{"compound": "CaNiH3BP2O10", "space_group": "C2/c", "method": "r2SCAN+U", "largest sphere-integrated spin magnetisation [Bohr magnetons]": 1.74, "average spin splitting in the highest 1 eV of occupied states [eV]": 0.022, "mean spin-splitting energy over the first 1 eV of the unoccupied bands [eV]": 0.006, "energy of the lowest competing magnetic order relative to the lowest altermagnetic order [meV per magnetic atom]": 0.0}
{"compound": "HfZn2Al", "space_group": "P4/mmm", "method": "r²SCAN", "Hf 5d partial density of states at the Fermi level per eV per Hf atom": 0.70, "Zn 3d partial density of states at the Fermi level per eV per Zn atom": 0.011, "Al 3p partial density of states at the Fermi level per eV per Al atom": 0.16}
{"compound": "La3SbAsO", "space_group": "P2_1/m", "method": "r2SCAN+rVV10", "N(E_F) [per eV per atom]": 0.40}
{"compound": "CrGeON", "space_group": "P4/mmm", "method": "r²SCAN", "mean Bader basin volume V_Bader of Cr [Å³]": 9.4, "mean Bader basin volume V_Bader of Ge [Å³]": 10.5, "mean Bader basin volume V_Bader of O [Å³]": 11.1, "mean Bader basin volume V_Bader of N [Å³]": 11.8}